Simulation summary

Q: What does r2SCAN give for nitrogen at the sulfur position (N_S) (site 1 of 2) in Y4CS3 (No. 139) (1 in 12)?
A: The density of states within about 0.4 eV of the Fermi level is 0.260 states/eV per atom.

Q: What does HSE06 give for a neutral Mn-on-Co antisite in MnFe4CoNi2 (P2/m) (32-atom cell) (remark: doubtful: the run may have ended in a false, metastable or unconverged electronic or spin state)?
A: The density of states within about 0.4 eV of the Fermi level is 0.420 states/eV per atom, the spin polarisation near the Fermi level is -48.79 % and the net spin moment of the cell is 72.3 μB.

Task: estimate the mBEEF result for a neutral vacancy on the ytterbium sublattice (V_Yb) in Ba2YbReO6 (barium ytterbium rhenium oxide) (No. 225) (40-atom cell).
Answer: density of states within about 0.4 eV of the Fermi level 0.438 states/eV per atom

Task: estimate the r2SCAN result for a neutral palladium antisite on the lithium site (Pd_Li) in LiPd2 intermetallic (No. 227) (24-atom cell).
Answer: density of states within about 0.4 eV of the Fermi level 0.573 states/eV per atom

Q: What does PBEsol give for a neutral interstitial carbon atom (C_i) in Ta3Pd intermetallic (No. 223) (32-atom cell)?
A: The density of states within about 0.4 eV of the Fermi level is 0.895 states/eV per atom.

Q: What does OFR2 give for Pd substituting for Ir in Y2IrNiAl (Imm2) (25% Pd)?
A: The density of states within about 0.4 eV of the Fermi level is 0.750 states/eV per atom.

Q: What does r2SCAN give for a neutral vacancy on the palladium sublattice (V_Pd) (4-fold site) in Pd5S2 (palladium sulfide) (No. 2) (28-atom cell)?
A: The density of states within about 0.4 eV of the Fermi level is 0.567 states/eV per atom.

Q: What does HSE06 give for a neutral Pt vacancy in Pt2Pd (I4/mmm) (27-atom cell)?
A: The density of states within about 0.4 eV of the Fermi level is 1.063 states/eV per atom.

Task: estimate the r2SCAN+SOC result for a neutral Ir vacancy in IrSn4 (C2/m) (30-atom cell).
Answer: density of states within about 0.4 eV of the Fermi level 0.381 states/eV per atom

Task: estimate the HSE06 result for Ag5Cu4 intermetallic (No. 146).
Answer: density of states within about 0.4 eV of the Fermi level 0.237 states/eV per atom

Q: What does rVV10 give for Y4SnSbSeS (No. 10)?
A: The density of states within about 0.4 eV of the Fermi level is 0.323 states/eV per atom.

Task: estimate the PBEsol result for lithium at the magnesium position (Li_Mg) in MgCe2Si2 (magnesium cerium silicide) (No. 127) (1 in 6).
Answer: density of states within about 0.4 eV of the Fermi level 3.363 states/eV per atom, net spin moment of the cell 6.231 μB and largest spin moment on one atom 0.483 μB